Q: What does PBEsol give for SrMg4Ag2 (space group P42/mnm)?
A: The lowest optical phonon at the zone centre (negative if imaginary) is 60.31 cm⁻¹.

Task: estimate the MACE-MPA-0+D3(BJ) (machine-learned potential) result for ScTaO4 (space group P2/m).
Answer: lowest optical phonon at the zone centre (negative if imaginary) 115.2 cm⁻¹

Q: What does PBEsol give for V7Cr (space group #139)?
A: The lowest optical phonon at the zone centre (negative if imaginary) is 154.2 cm⁻¹.

Q: What does PBEsol give for TaPdZn2 (space group #123)?
A: The lowest optical phonon at the zone centre (negative if imaginary) is 108.8 cm⁻¹.

Task: estimate the PBEsol result for Cd2Zn3S2Se3 (space group #160).
Answer: lowest optical phonon at the zone centre (negative if imaginary) 29.52 cm⁻¹

Q: What does PBEsol give for InAl3N2As2 (space group #156)?
A: The lowest optical phonon at the zone centre (negative if imaginary) is 50.41 cm⁻¹.

Task: estimate the PBEsol result for FeCo4Pt (space group #191).
Answer: lowest optical phonon at the zone centre (negative if imaginary) 101.1 cm⁻¹

Task: estimate the PBEsol result for Hf3PtAl3Ge2 (space group #189).
Answer: lowest optical phonon at the zone centre (negative if imaginary) 48.16 cm⁻¹

Q: What does PET-OMat-S (machine-learned potential) give for Mg3Y3Cu2Ga (space group #189)?
A: The lowest optical phonon at the zone centre (negative if imaginary) is 83.80 cm⁻¹.

Task: estimate the PET-OMAD-S (machine-learned potential) result for GaAl4PAs4 (space group #8).
Answer: lowest optical phonon at the zone centre (negative if imaginary) 64.73 cm⁻¹

Task: estimate the PBEsol result for Mg5VO6 (space group #12).
Answer: lowest optical phonon at the zone centre (negative if imaginary) 263.8 cm⁻¹

Task: estimate the PBEsol result for Hf2Zr2NbN5 (space group #44).
Answer: lowest optical phonon at the zone centre (negative if imaginary) 118.7 cm⁻¹

Task: estimate the SevenNet-0 (machine-learned potential) result for TaNb2O6 (space group #136).
Answer: lowest optical phonon at the zone centre (negative if imaginary) 23.43 cm⁻¹

Q: What does rVV10 give for PtS2Cl2 (space group C2/m)?
A: The lowest optical phonon at the zone centre (negative if imaginary) is 90.19 cm⁻¹.

Q: What does PET-MAD-S 1.6 (machine-learned potential) give for Pd3AgZn (space group #12)?
A: The lowest optical phonon at the zone centre (negative if imaginary) is 62.30 cm⁻¹.

Task: estimate the PBEsol result for Sc2MoMn (space group #99).
Answer: lowest optical phonon at the zone centre (negative if imaginary) 115.6 cm⁻¹

Q: What does PET-OMAD-S (machine-learned potential) give for BaSbAs (space group #156) (remark: doubtful)?
A: The lowest optical phonon at the zone centre (negative if imaginary) is 38.65 cm⁻¹.

Task: estimate the PBEsol result for Ag4CuIn (space group Amm2).
Answer: lowest optical phonon at the zone centre (negative if imaginary) 47.39 cm⁻¹

Q: What does MACE-MPA-0 (machine-learned potential) give for PtAuAg2 (space group #187)?
A: The lowest optical phonon at the zone centre (negative if imaginary) is 34.16 cm⁻¹.

Task: estimate the SevenNet-0 (machine-learned potential) result for Ni7Zn3 (space group #12).
Answer: lowest optical phonon at the zone centre (negative if imaginary) 95.01 cm⁻¹

Task: estimate the PBEsol result for In4GaTe3Se2 (space group R-3m).
Answer: lowest optical phonon at the zone centre (negative if imaginary) 35.45 cm⁻¹

Task: estimate the SevenNet-l3i5 (machine-learned potential) result for Mg2Zn3S2Te3 (space group #160).
Answer: lowest optical phonon at the zone centre (negative if imaginary) 28.66 cm⁻¹

Task: estimate the PET-OMat-S (machine-learned potential) result for ZrNiSi (space group Imm2).
Answer: lowest optical phonon at the zone centre (negative if imaginary) 100.4 cm⁻¹

Q: What does PBEsol give for Ba2SnBi2 (space group #36)?
A: The lowest optical phonon at the zone centre (negative if imaginary) is 24.77 cm⁻¹.